Simulation summary

When the (C_O–Y_Al) defect complex in α-Al2O3 (R-3c, rhombohedral) (charge -1, spin 1/2, about C1 symmetry, nucleus: O with 4 Al at 1.85 to 1.96 Å, 2.65 Å from the atom with the most spin) is calculated with PBEsol on HSE06 geometries, the ¹⁷O isotropic hyperfine coupling constant is -22.2 MHz, the ¹⁷O dipolar hyperfine coupling T (A∥ = a_iso + 2T) is -4.64 MHz, the eQV_zz/h at the ¹⁷O nucleus is 1.96 MHz and the Voronoi atomic spin population ρ is 0.033 electrons.
We ran PBEsol on HSE06 geometries on the Pb_Hf defect in baddeleyite-type HfO2 (charge -1, spin 1/2, about C1 symmetry, nucleus: O with 3 Hf at 2.12 to 2.19 Å and 1 Pb at 2.30 Å, 2.3 Å from the atom with the most spin) (remark: this charge is never the stable one) and found that its ¹⁷O isotropic hyperfine coupling constant is -59.1 MHz, its ¹⁷O dipolar hyperfine coupling T (A∥ = a_iso + 2T) is -15.3 MHz, its eQV_zz/h at the ¹⁷O nucleus is -1.08 MHz and its Voronoi atomic spin population ρ is 0.104 electrons.